Computed values

Q: What does rev-vdW-DF2 give for a hafnium atom occupying an yttrium lattice site in NaLiY₂S₄ (C2/m) (x_Hf = 25%)?
A: The calculated maximum gap around the Fermi energy is 1.752 eV and the calculated HOMO-LUMO gap is 0.000 eV.

Q: What does GGA-PBE give for a (100)-oriented MnP-type nickel monosilicide surface (Pnma) (slab thickness = 7.7 Å)?
A: The density of electronic states g(E) within roughly 0.2 eV on either side of the Fermi level is 0.568 states/eV per atom.